Computed values

GaAlO3 (R3m) | GGA-PBEsol | static dielectric constant: 13.2
Cs2UO2Cl4 (C2/m), +1.5% biaxial strain in the (001) plane | GGA-PBEsol | static dielectric constant: 7.3
K2BrI (P4/mmm) | LDA | static dielectric constant: 5.6
MgZn2O3 (I-4m2) | GGA-PBEsol | static dielectric constant: 8.3